* product complex of the gas-phase reaction Hf(CH3)2Cp2 + Si(OH)(OSiH3)3 → Hf(CH3)Cp2(OH) + Si(CH3)(OSiH3)3, singlet; second reactant: a molecular model of a lone silanol; surface modeled: silica: PBE0-D3(BJ)//ωB97X-D3(BJ) (remark: not checked against measurements) H(298 K) − ΣH(free reactants, 298 K) -87.8 kJ/mol
* the reaction TaCl5* + AlH3* → AlH3Cl* + TaCl4* on Al-terminated Al3Ta(110): RPBE//rev-vdW-DF2 (remark: this method puts whole depositions too far uphill; the program warned about an electronic state) reaction energy relative to isolated adsorbed species, without coadsorbate interactions -0.85 eV
* a-SiO2 with Si-CH3 species at an areal density of 4.1 nm⁻², etch step (*O)2Si(CH3)2 + H2O(g) → (*O)2Si(CH3)(OH) + CH4(g) (H2O replacing CH3), cleavage of the 1.85 Å bond of the Si initially coordinated by O at 1.64 and 1.65 Å and C at 1.84 and 1.85 Å, cell area 1.45 nm²: HSE06-D3(BJ)//r²SCAN+rVV10 with a CCSD(T) cluster correction (remark: not checked against measurements; may include the release of crowding strain; one patch of a glass that a learned potential made; one site of one small amorphous model) energy of reaction for infinitely separated reactants and products -1.19 eV, energy of reaction from infinitely separated reactants to surface-bound products prior to desorption -1.48 eV
* organosilicate glass (SiCOH) with one methyl group to each Si (modelled as Si22C22O33H66), reaction Si-O + HBr → Si-Br + H-O of one molecule with one Si-O bond, at one 1.64 Å bond picked for a low transition state, with the attacked Si bonded to O at 1.61, O at 1.64, O at 1.64 and C at 1.84 Å, and the leaving O to 2 Si at an angle of 127° to the bond, at the transition state: r²SCAN+rVV10 (remark: the glass is a bond-switching model) r(Si_attacked–O_leaving) 2.07 angstrom, distance between the attacked Si and the Br of the molecule 2.51 angstrom, internuclear distance r from the transferred H to the Br of the attacking molecule 2.40 angstrom, O(leaving)–H(transferred) distance 0.98 angstrom
* hydroxylated monoclinic HfO2(-111), with 2.3 terminal OH and 2.3 bridging OH per nm², surface Hf atom (bonded to 6 O, and to N of the adsorbate; 1.7 Å below the adsorbate-free surface's top heavy atom; one of 2 alike) beside intact adsorbed Zr(NMe2)4, coverage 0.76 per nm²: r²SCAN+rVV10 (remark: at best metastable, as a reacted form is lower) shortest Hf–O bond length 2.11 angstrom, longest Hf–O bond length 2.27 angstrom, bond length between surface Hf and adsorbate N 2.34 angstrom
* gaseous Cu(acac)(N2), name: (acetylacetonato)(dinitrogen)copper: ωB97M-V//ωB97X-D3(BJ) (remark: not checked against measurements; the ion is at best metastable) adiabatic EA -0.21 eV, first VDE of the corresponding monoanion 0.40 eV
* InGaZnO4 (amorphous, low density, 5.24 g/cm³), In atom (bonded to 4 O; to 5 O without the defect; 3.97 Å from the defect) at interstitial H (charge -1; as H on metal; nearest metals In at 1.7 Å, Ga at 2.7 Å, Zn at 3.0 Å, Zn at 3.3 Å and Ga at 3.5 Å): LAK on r²SCAN geometries (remark: such values missed their lab check, which had only other elements; a learned potential made the glass; usually not the lowest form at this charge) C_Q(¹¹⁵In) -157 MHz
* SiFCH3 on Ru(0001): RPBE//rev-vdW-DF2 (remark: the same calculation in rev-vdW-DF2 missed its lab check) formation energy with CH4(g), SiH4(g), HF(g) and H2(g) as reference species -1.62 eV
* amorphous Al2O3 surface bearing 7.2 OH groups per nm², reaction OH* + CF3C2H4SH → C3H4F3S* + H2O, supercell area 1.11 nm², p_gas = 10 Pa: transition-state theory on ωB97M-V//r²SCAN+rVV10 (remark: not checked against measurements; one patch of a glass that a learned potential made; the slab has a lower form) Arrhenius-form activation energy for release of the gaseous product from the surface at 250 °C 0.80 eV, log10 of the first-order rate constant for desorption of the gaseous product in s⁻¹ at 250 °C 7.8
* clean Si-Co-Si trilayer-terminated CoSi2(111), surface Co atom (bonded to 7 Si, and to Ta of the adsorbate; 0.2 Å below the adsorbate-free surface's top heavy atom) beside reacted Ta(NMe2)5 (split into C8H24N4Ta (on Co and Si) and C2H6N (on Si)), θ = 0.91 nm⁻²: r²SCAN ΔSCF on r²SCAN+rVV10 geometries (remark: its lab check passed, but had no case like this; its calibration, in a metal, may not carry over; other products may be lower) Co 2p3/2 core-electron binding energy (CEBE) from EF on a scale anchored to one measured line 778.53 eV
* Na/Sc co-doped rocksalt ZnO with 4.17% Na and 4.17% Sc on the cation sites, zero pressure, one Zn44Na2Sc2O48 SQS: r²SCAN+rVV10 (remark: not checked against measurements) a lattice parameter 4.272 angstrom
* amorphous RuO2 film on Ru(0001) bearing 3.8 OH/nm² (model of the native oxide on Ru), reaction O-H* + MoOF4 → O-MoOF3* + HF, 1.57 nm² supercell: r²SCAN+rVV10 (remark: one patch of a glass that a learned potential made) newly formed Mo-O bond length in the product 1.74 angstrom
* Pca21-phase Hf0.5Zr0.5O2 doped with 3.12% La and 3.12% Ga (cation-site basis) and containing 1.56% compensating O vacancies (O-site basis), fully relaxed, one Hf15Zr15LaGaO63 special quasirandom structure (SQS), single-domain, x_1 along the long axis and x_3 along P, with P referenced to fluorite: r2SCAN (remark: not checked against measurements) stiffness matrix element C11 348 GPa, stiffness matrix element C22 357 GPa, stiffness matrix element C33 358 GPa, stiffness matrix element C23 114 GPa, stiffness matrix element C13 99 GPa, stiffness matrix element C12 130 GPa
* interstitial O in amorphous In-Zn-O with an In/Zn atomic ratio of 2/1, peroxide dumbbell when relaxed at charge 0, O–In 2.07/2.37 Å at one end, O–Zn 2.02 Å and O–In 2.26/2.28 Å at the other: r2SCAN (remark: a learned potential made the glass; not checked against measurements, and a related check on crystals missed; one site in one model; includes a lasting rearrangement of the glass) (0/2-) thermodynamic transition level above the valence band edge 0.15 eV
* Ti(NMe2)4 adsorbed on Mo(110), with half a layer of O in threefold hollows (2×1), coverage 0.89 per nm², reacted: split into TiC6H18N3 (on Mo and O) and C2H6N (on Mo), 1 Ti-N bond opened: vdW-DF2 (remark: not checked against measurements; other products may be lower) ΔE_ads, reactive, from the gas phase (exothermic < 0) -1.64 eV
* the gas-phase dissociation Si2H5Cl → SiH2ClSiH2 + H, parent molecule: chlorodisilane: ωB97M-V//ωB97X-D3(BJ) (remark: not checked against measurements) 0 K bond dissociation energy 3.78 eV
* gas-phase reaction HCHO → HCO + H: a collision-limit estimate on PBE0-D3(BJ) with Lindemann falloff (remark: not checked against measurements) log10(k_max / s⁻¹) at 300 °C in 100 Pa N2, with k_max an upper bound on the rate constant -21.3
* amorphous In-Ga-Zn oxide (In:Ga:Zn = 1:3:6), Ga atom (bonded to 4 O; 3.88 Å from the defect) at interstitial H (charge -1; as H on metal; nearest metals Zn at 1.6 Å, Zn at 1.7 Å, Zn at 2.7 Å, Zn at 3.0 Å and Zn at 3.0 Å): r2SCAN (remark: such values missed their lab check; a learned potential made the glass; usually not the lowest form at this charge) ⁷¹Ga quadrupole coupling constant (C_Q) 22.0 MHz, EFG tensor asymmetry 0.24
* LuZn3 in Pnma, r2SCAN structure, axes b < a < c: r²SCAN with spin–orbit coupling areal ballistic conductance for transport normal to the (111) plane 0.503 ×10¹⁵ S/m²
* rhombohedral Bi2Te3 in R-3m, interstitial Al: r²SCAN+rVV10 with HSE06 band edges (remark: a lower state may be missing; spin-orbit coupling matters here, and is left out; this method missed its lab check) (3+/+) thermodynamic transition level above the valence band edge 0.56 eV, (3+/+) thermodynamic transition level below the conduction band edge 0.28 eV
* gas-phase ion-pair formation e⁻ + TMCTS → C4H15O4Si4⁺ (SMILES C[Si]1O[SiH](C)O[SiH](C)O[SiH](C)O1) + H⁻ + e⁻, parent molecule: 2,4,6,8-tetramethylcyclotetrasiloxane: B2GP-PLYP-D3(BJ)//ωB97X-D3(BJ) (remark: not checked against measurements) 0 K thermochemical threshold energy 9.17 eV
* amorphous TiO2 with 4.1 OH per nm², reaction HfCp(NMe2)3 → Hf(C5H5)(NMe2)2* + NMe2* (HfCp(NMe2)3 = (cyclopentadienyl)tris(dimethylamido)hafnium), 1.46 nm² cell: rev-vdW-DF2//r²SCAN+rVV10 (remark: r2SCAN+rVV10 missed its lab check on barriers; a higher saddle may lie on the way; one patch of a glass that a learned potential made; the adsorbed molecule has a nearly broken bond) surface reaction barrier starting from the adsorbed state 0.05 eV
* Ta5Sb4 in I4/m: r2SCAN unit-cell parameter a 10.306 angstrom, cell length c 3.573 angstrom [measured: a = 10.248, c = 3.546 Å (Ti5Te4 type)]
* pristine TiN(100), inhibitor layer of acetylacetone (enol) (bound by Hacac → C5H7O2* + ½ H2), 1.78 nm² supercell: RPBE//r²SCAN+rVV10 (remark: r2SCAN+rVV10 missed its lab check on layers' densities and losses; its electronic state is in doubt) differential adsorption reaction energy per molecule, 3.4 → 3.9 molecules/nm² (negative = exothermic) 2.38 eV
* polar orthorhombic Hf0.5Zr0.5O2(001) thin film (space group Pca2_1) with silicon-terminated CoSi2(001) top and bottom electrodes shorted together, abrupt-interface monodomain model, ordered alloy, film thickness of 6 cation sheets, CoSi2 in the fluorite structure epitaxially strained to the film, P vs. cubic fluorite: r²SCAN+rVV10 (remark: not checked against measurements; the electrode is strained by up to 5.1%; the film is so thin that its interfaces distort its middle) out-of-plane polarization change ΔPz from cubic fluorite to the film-center structure at zero field 54.5 μC/cm2, electric displacement field at the center of the film 54.2 μC/cm2, through-thickness strain in the middle of the film relative to bulk strained to the same in-plane lattice -0.2 %
* the reaction Al(CH3CH(CH2)CH3)2(EtCp)* → Al(CH3CH(CH2)CH3)2* + (EtCp)* on Al/Co-terminated CoAl(110): harmonic transition-state theory on rev-vdW-DF2 (remark: this method missed its lab check on barriers; the program warned about an electronic state) lg(k_fwd/s⁻¹) at 200 °C 7.2, lg(k_fwd/s⁻¹) at 300 °C 8.3, lg(k_fwd/s⁻¹) at 400 °C 9.0
* one-OH-one-H-per-dimer Si(100)-(2×1) with all OH on the same side of the row, after 2.5 nm⁻² of the OH is displaced by F, removal of one surface atom as SiF(g), 1.18 nm² surface cell: HSE06//r²SCAN+rVV10 (remark: not checked against measurements; an upper bound) lowest removal energy found among the sites, with any ligands supplied by the surface 6.09 eV
* stack of α-In2Se3-type Ga2Se3 (fourfold side up), α-In2Se3-type Ga2Se3 (fourfold side down) and α-In2Se3-type Ga2Se3 (fourfold side down) (bottom to top) in AcBbA BaAcB AbBcA stacking, sites labeled bottom to top, uppercase for anions and lowercase for cations: rev-vdW-DF2 (remark: not checked against measurements; rough, as the gap is nearly or fully closed) van der Waals gap between the facing atomic planes of layers 1 and 2 from the bottom 3.253 angstrom, van der Waals gap between the facing atomic planes of layers 2 and 3 from the bottom 3.161 angstrom
* Al1 Ni1 in Pm-3m, #221, unsupported (111) film with a thickness of 1.07 nm, made, 13 atomic layers, Al-terminated on both sides, ordered Cl adlayer of 7.1 atoms/nm² on the top surface, T = 300 K, transport along [1-21]: PBEsol on rescaled r²SCAN geometries (remark: not checked against measurements) G_ball/W 9.53 G₀/nm, ballistic conductance per unit cross-sectional area 0.687 ×10¹⁵ S/m², area-normalized ballistic conductance relative to bulk 0.655, σ/σ_bulk (same constant τ) 0.511, fraction of the adsorbate-free film's ballistic conductance along the same lattice direction 1.01
* tetragonal ZrO2 (P42/nmc) whose cation sites are 6.25% Ga and 6.25% Sc and whose O sites are 3.12% vacant for charge compensation, zero pressure, one Zr28Ga2Sc2O62 SQS: r²SCAN+rVV10 (remark: not checked against measurements) shortest edge length of the pseudo-cubic unit cell 5.082 angstrom, intermediate pseudocubic lattice parameter 5.090 angstrom, longest pseudocubic lattice parameter 5.101 angstrom
* amorphous oxide with a metal composition of In:Ga:Zn = 3:1:1, In atom (bonded to 6 O; 3.89 Å from the defect) at interstitial H (charge +1; as a hydroxyl; nearest metals In at 2.6 Å, In at 2.6 Å, In at 3.0 Å, Ga at 3.2 Å and In at 3.8 Å): HSE06 on r²SCAN geometries (remark: such values missed their lab check, which had only other elements; a learned potential made the glass) C_Q(¹¹⁵In) -253 MHz
* complex formation in water (C5H7O2⁻ + [Y(H2O)8]³⁺ ⇌ [Y(C5H7O2)(H2O)6]²⁺ + 2 H2O), ligand, in any protonation state: acetylacetonate: r²SCAN-D4/SMD//B3LYP-D4 with no outer waters (remark: the same calculation in ωB97M-V/SMD missed its lab check; the method's mean absolute error on like measurements is 8.8 log units) log₁₀ K_bind (25 °C) 14.9